According to RPBE, Hf substituting for Nb (site 5 of 6) in Nb2AsP (Cm) (16.7% Hf) (remark: doubtful) has an electronic density of states near the Fermi level (within about 0.4 eV) of 0.406 states/eV per atom.
According to PBE, TaNbWP3 (P3m1) has an electronic density of states near the Fermi level (within about 0.4 eV) of 0.343 states/eV per atom.